MoOCl$_{4}$* → MoCl$_{4}$* + O* on Mo(321) precovered with 5.4 Al/nm², 1.11 nm² surface supercell by rev-vdW-DF2 → Mo–O distance in the transition state, breaking bond 2.85 Å, rigid-slab imaginary frequency at the first-order saddle point, given as a positive number 55 cm^-1, q$_{ads}$(TS), net Bader charge -2.95 e, ΔE$_{ZPE}$‡ for the forward reaction -0.01 eV